Calculations on the γ-line for a rigid shift of 1/2[11-1] on the (112) plane of cubic RuSi (Pm-3m, no. 221) with r²SCAN yield a magnitude of the slip displacement vector of 2.523 Å.
Calculations on slip by 1/2[1-10] on (111) in InAs (F-43m) (in the shuffle set, with 10×10²⁰ free holes per cm³) with r²SCAN yield a magnitude of the slip displacement vector of 4.320 Å.
Calculations on the γ-line for a rigid shift of 1/3[1-100] on the (0001) plane of hexagonal BeO (P6_3mc, no. 186) (slip between the narrowly spaced planes (glide set), 3% out-of-plane compression, p–V-type work against that constant normal stress counted) with r²SCAN yield a magnitude of the slip displacement vector of 1.554 Å.
Calculations on [100](010) slip in orthorhombic TiSi2 (Cmcm, no. 63) (slip between atomic layers separated by 1.58 Å, b > c > a) with r²SCAN yield a magnitude of the slip displacement vector of 3.527 Å.
With r²SCAN, we obtain for slip by 1/6[11-2] on (111) in C (Fd-3m) (in the glide set, with 10×10²⁰ free holes per cm³) a magnitude of the slip displacement vector of 1.453 Å.
Calculations on slip by 1/3[-12-10] on (10-10) in InP (P63mc) (between atomic planes 2.41 Å apart) with r²SCAN yield a magnitude of the slip displacement vector of 4.169 Å.
With r²SCAN, we obtain for the γ-line for a rigid shift of 1/2[11-1] on the (011) plane of tetragonal In (I4/mmm, no. 139) a magnitude of the slip displacement vector of 3.398 Å.
With r²SCAN, we obtain for [100](001) slip in cubic AuAl2 (Fm-3m, no. 225) (cut between adjacent atomic planes with a spacing of 1.50 Å) a magnitude of the slip displacement vector of 6.012 Å.